Q: What does HSE06@PBE give for a (10-10)-oriented film of MgO (magnesium oxide) (~14 Å thick, outermost Mg replaced by Cd)?
A: The EA is 3.75 eV.

Task: estimate the DFT (LDA) result for a (001)-oriented surface of tetragonal LiScO<sub>2</sub> (lithium scandium oxide) (P4<sub>1</sub>2<sub>1</sub>2, tetragonal) (film thickness 9.9 Å).
Answer: EA 1.92 eV